Simulation summary

Compound; Case; Functional; Remark; Result
saddle-point configuration for an inward O hop at the Pd(111) surface; the most weakly bound atom of an adsorbed layer of 15.1 O atoms/nm² (9 per cell), with the others left on the surface, between its most stable site on the surface and that up to 2.15 Å deep; rev-vdW-DF2; "the highest saddle may be that of a move along the surface; the saddle leads to a state with a displaced host atom"; "maximum host displacement Δr_max due to all O atoms in the cell 0.91 Å; O-induced host strain energy (supercell total for all O atoms) 1.02 eV"
transition state for B penetration into the Al-terminated NiAl(100) surface; 1.5 B atoms/nm², between its most stable site up to 2.15 Å deep and that 2.15 to 4.3 Å deep; rev-vdW-DF2; run without spin, though it may be magnetic; "greatest distance moved by a host atom 0.55 Å; host strain energy E_strain 1.49 eV"